First-principles data

At the r2SCAN+rVV10 level, a surface Ir atom (bonded to 9 Ir, and to C of the adsorbate; 0.2 Å above the adsorbate-free surface's top heavy atom; one of 2 alike) beside reacted GaEt3 (split into C2H5Ga (on Ir) and 2 × C2H5 (on Ir)) on bare Ir(111) (coverage 0.98 per nm²) (remark: other products may be lower) shows a shortest Ir-Ir bond distance of 2.70 Å, a largest bonded Ir–Ir distance of 2.79 Å and a d(Ir–C_ads) of 2.13 Å.